Simulation summary

RPBE gives a half-Heusler MnPtSb(1 1 1) slab (slab: large) a DFT-RPBE adsorption energy E_ads of O of 0.62 eV.
r²SCAN+rVV10 gives a Zr2N2Te(0001) slab (space group P-3m1) a surface energy of 0.92 J m-2.
r²SCAN+rVV10 predicts that In2(CN2)3 (space group P321) has an average volume per atom of 13.8 A^3/atom.
r²SCAN+U gives a neutral O vacancy in KLiMnAs2O6 (space group P21) a change in net spin moment caused by a single vacancy of 0.00 μB.